{"formula": "gaseous SiH(NH2)3⁺", "case": "doublet, cation of: triaminosilane", "xc": "ωB97X-D3(BJ)", "largest nitrogen–silicon–nitrogen bond angle [degrees]": 114}